First-principles data

V_O near the interface of an amorphous Al$_2$O$_3$ layer on bixbyite In$_2$O$_3$(001), 5.2 Å into the amorphous Al2O3 from interface 1, total charge 0, reaction: the O vacancy + H2 → 2 H on its cations
functional: r²SCAN+rVV10
remark: one path at one site in one model; not checked against measurements
energy of the initial state relative to the neutral site alone and H2 in the gas: 0.55 eV
energy of the transition state relative to the neutral site alone and H2 in the gas: 1.36 eV
energy of the final state relative to the neutral site alone and H2 in the gas: -0.94 eV

a regular Hf-O bond near the interface of HfO2/nitrided SiO2 on Si(001), 1.1 Å into the amorphous SiO2 from interface 2, the first interface of SiO2 with HfO2, total charge 0, reaction: Hf-O + H2 → Hf-H + H-O
functional: RPBE
remark: one path at one site in one model; the bonds that change differ from those named; an end point may not be fully relaxed; not checked against measurements
energy of the initial state relative to the neutral site alone and H2 in the gas: 0.33 eV
energy of the transition state relative to the neutral site alone and H2 in the gas: 2.88 eV
energy of the final state relative to the neutral site alone and H2 in the gas: 2.21 eV

vacant O site near the junction of GeO$_2$ with the (001) surface of Ge, 2.1 Å into the amorphous GeO2 from interface 1, total charge 0, reaction: Ge-Ge + H2 → Ge-H + H-Ge
functional: RPBE
remark: one path at one site in one model; may include a change elsewhere in the stack; not checked against measurements
energy of the initial state relative to the neutral site alone and H2 in the gas: 0.52 eV
energy of the transition state relative to the neutral site alone and H2 in the gas: 2.96 eV
energy of the final state relative to the neutral site alone and H2 in the gas: 1.04 eV

regular Al-O bond near the interface of Al2O3 on Al0.25Ga0.75N(0001), 1.6 Å into the amorphous Al2O3 from interface 1, the Ga face, (0001), of Al0.25Ga0.75N against Al2O3, total charge 0, reaction: Al-O + H2 → Al-H + H-O
functional: r²SCAN+rVV10
remark: one path at one site in one model; not checked against measurements
energy of the initial state relative to the neutral site alone and H2 in the gas: 1.64 eV
energy of the transition state relative to the neutral site alone and H2 in the gas: 2.03 eV

a regular Hf-O bond near the interface of amorphous HfO2 on amorphous In3GaZn2O8, 0.8 Å into the amorphous HfO2 from interface 1, total charge 0, reaction: Hf-O + H2 → Hf-H + H-O
functional: HISS
remark: one path at one site in one model; not checked against measurements
energy of the initial state relative to the neutral site alone and H2 in the gas: 1.04 eV
energy of the transition state relative to the neutral site alone and H2 in the gas: 1.63 eV
energy of the final state relative to the neutral site alone and H2 in the gas: 1.13 eV

a regular Hf-O bond near the interface of amorphous HfO2 on amorphous InGa3Zn2O8, 1.7 Å into the amorphous HfO2 from interface 1, total charge 0, reaction: Hf-O + H2 → Hf-H + H-O
functional: HISS
remark: one path at one site in one model; not checked against measurements
energy of the initial state relative to the neutral site alone and H2 in the gas: 0.35 eV
energy of the transition state relative to the neutral site alone and H2 in the gas: 1.72 eV
energy of the final state relative to the neutral site alone and H2 in the gas: 0.96 eV

near-interface oxygen vacancy in the Al$_2$O$_3$/Ga-terminated GaAs(001) stack, 0.1 Å into the amorphous Al2O3 from interface 1, the upper cation-terminated (001) face of GaAs against Al2O3, total charge 0, reaction: the O vacancy + H2 → 2 H on its cations
functional: r²SCAN+rVV10
remark: one path at one site in one model; not checked against measurements
energy of the initial state relative to the neutral site alone and H2 in the gas: 0.43 eV
energy of the transition state relative to the neutral site alone and H2 in the gas: 0.72 eV
energy of the final state relative to the neutral site alone and H2 in the gas: -0.64 eV

an O vacancy near the interface of orthorhombic Hf0.5Zr0.5O2(100) on amorphous Al2O3, 0.0 Å into the amorphous Al2O3 from interface 1, total charge 0, reaction: among the atoms of the O vacancy + H2, a step that breaks Al-H and Al-H and forms Zr-H and Hf-H
functional: r²SCAN+rVV10
remark: one path at one site in one model; not checked against measurements
energy of the initial state relative to the neutral site alone and H2 in the gas: -1.34 eV

a regular Zr-O bond near the interface of amorphous ZrO2 on amorphous SiO2, 2.1 Å into the amorphous ZrO2 from interface 1, total charge 0, reaction: Zr-O + H2 → Zr-H + H-O
functional: HSE06
remark: one path at one site in one model; not checked against measurements
energy of the initial state relative to the neutral site alone and H2 in the gas: 0.08 eV
energy of the transition state relative to the neutral site alone and H2 in the gas: 2.25 eV
energy of the final state relative to the neutral site alone and H2 in the gas: 1.91 eV

vacant O site near the junction of HfO$_2$ with the (001) surface of Si, 0.3 Å into the amorphous HfO2 from interface 1, the upper (001) face of Si against HfO2, total charge 0, reaction: among the atoms of the O vacancy + H2, a step that breaks Si-H, Si-H and O-Hf and forms Si-H and Si-H
functional: HSE06
remark: one path at one site in one model; not checked against measurements
energy of the initial state relative to the neutral site alone and H2 in the gas: 0.23 eV
energy of the final state relative to the neutral site alone and H2 in the gas: 0.55 eV

an O vacancy near the interface of monoclinic HfO2(001) on amorphous SiO2, 6.0 Å into the amorphous SiO2 from interface 1, total charge 0, reaction: Si-Si + H2 → Si-H + H-Si
functional: r2SCAN
remark: one path at one site in one model; an end point may not be fully relaxed; the path dips below its start; the reactants have a lower arrangement; not checked against measurements
energy of the initial state relative to the neutral site alone and H2 in the gas: 0.11 eV

near-interfacial V_O in an amorphous Al$_2$O$_3$/In$_3$GaZn$_2$O$_8$ bilayer, both layers amorphous, 5.1 Å into the amorphous Al2O3 from interface 2, total charge 0, reaction: the O vacancy + H2 → 2 H on its cations
functional: RPBE
remark: one path at one site in one model; not checked against measurements
energy of the initial state relative to the neutral site alone and H2 in the gas: 1.20 eV
energy of the transition state relative to the neutral site alone and H2 in the gas: 2.17 eV
energy of the final state relative to the neutral site alone and H2 in the gas: 0.85 eV

a regular Si-Si bond near the interface of Si4O5N2 on Si(001), 0.1 Å into the amorphous Si4O5N2 from interface 2, total charge 0, reaction: Si-Si + H2 → Si-H + H-Si
functional: HSE06
remark: one path at one site in one model; not checked against measurements
energy of the initial state relative to the neutral site alone and H2 in the gas: 0.29 eV
energy of the final state relative to the neutral site alone and H2 in the gas: 1.35 eV

O vacancy near the interface of nitrided SiO2 on Si(001), 0.2 Å into the amorphous SiO2 from interface 1, total charge 0, reaction: Si-Si + H2 → Si-H + H-Si
functional: r2SCAN
remark: one path at one site in one model; an end point may not be fully relaxed; not checked against measurements
energy of the initial state relative to the neutral site alone and H2 in the gas: 0.62 eV
energy of the transition state relative to the neutral site alone and H2 in the gas: 2.07 eV
energy of the final state relative to the neutral site alone and H2 in the gas: 0.28 eV

regular Si-Ge bond near the interface of SiO2 on Ge(001), 0.2 Å into the amorphous SiO2 from interface 2, total charge 0, reaction: Si-Ge + H2 → Si-H + H-Ge
functional: RPBE
remark: one path at one site in one model; the reactants have a lower arrangement; not checked against measurements
energy of the initial state relative to the neutral site alone and H2 in the gas: 0.34 eV

regular Si-O bond near the interface of SiO2 on the polar faces of GaN, 1.3 Å into the amorphous SiO2 from interface 1, the Ga face, (0001), of GaN against SiO2, total charge 0, reaction: among the atoms of Si-O + H2, a step that breaks Ga-O and H-H and forms Ga-H and O-H
functional: HISS
remark: one path at one site in one model; not checked against measurements
energy of the initial state relative to the neutral site alone and H2 in the gas: 0.02 eV
energy of the final state relative to the neutral site alone and H2 in the gas: 0.09 eV

a regular Al-O bond near the interface of amorphous Al2O3 on β-Ga2O3(-201), 1.7 Å into the amorphous Al2O3 from interface 1, total charge 0, reaction: among the atoms of Al-O + H2, a step that breaks Al-O and forms Al-H
functional: HSE06
remark: one path at one site in one model; an end point may not be fully relaxed; the path dips below its start; not checked against measurements
energy of the initial state relative to the neutral site alone and H2 in the gas: 2.39 eV

intact Si–O bond near the amorphous SiO$_2$/amorphous InGaZnO$_4$ interface, 0.4 Å into the amorphous InGaZnO4 from interface 1, total charge 0, reaction: Si-O + H2 → Si-H + H-O
functional: HSE06
remark: one path at one site in one model; not checked against measurements
energy of the initial state relative to the neutral site alone and H2 in the gas: 1.07 eV
energy of the transition state relative to the neutral site alone and H2 in the gas: 2.78 eV
energy of the final state relative to the neutral site alone and H2 in the gas: 0.95 eV

O vacancy close to the interface between Al$_2$O$_3$ and the cation-terminated (001) surface of In$_{0.5}$Ga$_{0.5}$As, 0.1 Å into the In0.5Ga0.5As from interface 1, the upper cation-terminated (001) face of In0.5Ga0.5As against Al2O3, total charge 0, reaction: the O vacancy + H2 → 2 H on its cations
functional: HSE06
remark: one path at one site in one model; an end point may not be fully relaxed; not checked against measurements
energy of the initial state relative to the neutral site alone and H2 in the gas: 0.09 eV
energy of the transition state relative to the neutral site alone and H2 in the gas: 2.11 eV
energy of the final state relative to the neutral site alone and H2 in the gas: 1.28 eV

intact Al–O bond near the amorphous Al$_2$O$_3$/amorphous InGaZnO$_4$ interface, 0.8 Å into the amorphous Al2O3 from interface 2, total charge 0, reaction: Al-O + H2 → Al-H + H-O
functional: r²SCAN+rVV10
remark: one path at one site in one model; not checked against measurements
energy of the initial state relative to the neutral site alone and H2 in the gas: 0.57 eV
energy of the final state relative to the neutral site alone and H2 in the gas: 1.13 eV

near-interfacial V_O in an amorphous HfO$_2$/Al$_2$O$_3$ bilayer, both layers amorphous, 5.0 Å into the amorphous Al2O3 from interface 1, total charge 0, reaction: the O vacancy + H2 → 2 H on its cations
functional: HSE06
remark: one path at one site in one model; may include a change elsewhere in the stack; not checked against measurements
energy of the initial state relative to the neutral site alone and H2 in the gas: 2.84 eV
energy of the transition state relative to the neutral site alone and H2 in the gas: 3.24 eV
energy of the final state relative to the neutral site alone and H2 in the gas: -0.25 eV

an O vacancy near the interface of amorphous HfO2 on amorphous InGaZnO4, 1.5 Å into the amorphous HfO2 from interface 2, total charge 0, reaction: the O vacancy + H2 → 2 H on its cations
functional: HISS
remark: one path at one site in one model; the reactants have a lower arrangement; not checked against measurements
energy of the initial state relative to the neutral site alone and H2 in the gas: 0.75 eV

near-interfacial oxygen vacancy in the Al$_2$O$_3$/GaN(0001) system, 1.1 Å into the amorphous Al2O3 from interface 1, the Ga face, (0001), of GaN against Al2O3, total charge 0, reaction: the O vacancy + H2 → 2 H on its cations
functional: HSE06
remark: one path at one site in one model; not checked against measurements
energy of the initial state relative to the neutral site alone and H2 in the gas: 0.86 eV
energy of the transition state relative to the neutral site alone and H2 in the gas: 1.26 eV
energy of the final state relative to the neutral site alone and H2 in the gas: -0.65 eV

intact Al–O bond near the amorphous Al$_2$O$_3$/amorphous InGaZn$_4$O$_7$ interface, 0.9 Å into the amorphous Al2O3 from interface 1, total charge 0, reaction: Al-O + H2 → Al-H + H-O
functional: HSE06
remark: one path at one site in one model; the reactants have a lower arrangement; not checked against measurements
energy of the initial state relative to the neutral site alone and H2 in the gas: 1.14 eV